Calculated properties

Q: What does DFT-PBEsol give for CoAl₇ in Fm3̄m?
A: The DOS within ~0.2 eV of E_F is 0.530 states/eV per atom.

Q: What does DFT-r2SCAN give for VW₃N₄ in Amm2 (at the lattice parameters of TaW₃N₄)?
A: The DOS within ~0.2 eV of E_F is 0.542 states/eV per atom.

Task: estimate the rVV10 result for Hf2BC in Amm2.
Answer: DOS within ~0.2 eV of E_F 0.334 states/eV per atom and ⟨v_F⟩ 5.017 10⁵ m/s

Q: What does DFT-HSE06 give for Zr₂As in I4/mmm (under uniaxial strain of -2% in the [001] direction)?
A: The DOS within ~0.2 eV of E_F is 0.502 states/eV per atom, the strain energy is 5.974 meV atom⁻¹ and the axial stress under uniaxial loading (tensile positive) is -4.801 GPa.

Q: What does WC give for TiMoPtAl₅ in Pmm2?
A: The DOS within ~0.2 eV of E_F is 0.575 states/eV per atom.

Q: What does HSEsol give for ZrAuIn in P63mc?
A: The DOS within ~0.2 eV of E_F is 0.216 states/eV per atom.

Q: What does optB88-vdW give for SrCaN₄ in C2 (under uniaxial strain of +1% in the [010] direction)?
A: The DOS within ~0.2 eV of E_F is 0.455 states/eV per atom.

Task: estimate the DFT (LDA) result for ScTaP₂ in R3̄m (at the lattice parameters of ScZrP₂).
Answer: DOS within ~0.2 eV of E_F 0.391 states/eV per atom and ⟨v_F⟩ 5.019 10⁵ m/s

Task: estimate the DFT (LDA) result for TiTaWPt in F4̄3m.
Answer: DOS within ~0.2 eV of E_F 0.907 states/eV per atom and ⟨v_F⟩ 3.526 10⁵ m/s

Task: estimate the MS0 result for Hf₄RhAu in P4/mmm.
Answer: DOS within ~0.2 eV of E_F 0.521 states/eV per atom

Task: estimate the DFT (LDA) result for V3W5 in Im-3m.
Answer: DOS within ~0.2 eV of E_F 0.496 states/eV per atom

Q: What does BEEF-vdW give for ZnPbAsSb in Cc (at the lattice parameters of ZnSnAsSb)?
A: The DOS within ~0.2 eV of E_F is 0.078 states/eV per atom.

Q: What does DFT-PBEsol give for Ca₂Mg₂Au₄AlGa in C222 ((010) plane strained biaxially by -4.5%, remaining dimensions unchanged) (remark: doubtful)?
A: The DOS within ~0.2 eV of E_F is 0.405 states/eV per atom.

Q: What does DFT-PBEsol give for Ti₂Al in Immm?
A: The DOS within ~0.2 eV of E_F is 0.779 states/eV per atom, the ⟨v_F⟩ is 2.551 10⁵ m/s, the direction-averaged Drude plasma frequency is 3.334 eV and the direction-averaged ρλ is 16.82 10⁻¹⁶ Ω m².

Task: estimate the HISS result for Cu₂InSnSb₂ in R3m (remark: doubtful: it relaxed to a cell whose proportions differ from the given one's by over 8%).
Answer: DOS within ~0.2 eV of E_F 0.297 states/eV per atom

Task: estimate the DFT-r2SCAN result for CoCuIn₃ in P3m1 ((112̄0) in-plane biaxial strain of +2%).
Answer: DOS within ~0.2 eV of E_F 0.360 states/eV per atom, direction-averaged Drude plasma frequency 4.204 eV, direction-averaged ρλ 17.59 10⁻¹⁶ Ω m², strain energy 7.623 meV atom⁻¹ and mean biaxial stress (tension positive) 3.244 GPa

Q: What does rev-vdW-DF2 give for TiTaSi₄ in F222?
A: The DOS within ~0.2 eV of E_F is 0.268 states/eV per atom.

Task: estimate the r2SCAN+SOC result for La₂CuAl₃ in Cm.
Answer: DOS within ~0.2 eV of E_F 0.414 states/eV per atom

Task: estimate the DFT-PBEsol result for NiCoS₂ in R3̄m.
Answer: DOS within ~0.2 eV of E_F 0.795 states/eV per atom, ⟨v_F⟩ 2.178 10⁵ m/s, spin polarisation of the electronic states near the Fermi level -38.65 %, shear modulus (VRH average) 35.66 GPa, Hill Young's modulus E_H 97.23 GPa and elastic constant C11 129.9 GPa

Task: estimate the PBEsol+D3(BJ) result for Tl₃BiSe₄ in I4/mmm.
Answer: DOS within ~0.2 eV of E_F 0.412 states/eV per atom

Task: estimate the DFT-PBEsol result for IrRh in Pmmn.
Answer: DOS within ~0.2 eV of E_F 1.065 states/eV per atom, direction-averaged Drude plasma frequency 8.790 eV and direction-averaged ρλ 4.316 10⁻¹⁶ Ω m²

Q: What does DFT-r2SCAN give for GaSi₅ in P6̄m2?
A: The DOS within ~0.2 eV of E_F is 0.400 states/eV per atom, the direction-averaged Drude plasma frequency is 13.19 eV, the basal-plane Drude plasma energy ħω_p is 14.30 eV, the ħω_p,c is 10.62 eV, the direction-averaged ρλ is 4.841 10⁻¹⁶ Ω m² and the in-plane ρ_0 × λ (⊥ c) is 4.226 10⁻¹⁶ Ω m².

Task: estimate the DFT-HSE06 result for TaW₂B₆ in R3̄m.
Answer: DOS within ~0.2 eV of E_F 0.243 states/eV per atom

Q: What does HISS give for YZn₆Sb in P4/mmm?
A: The DOS within ~0.2 eV of E_F is 0.358 states/eV per atom.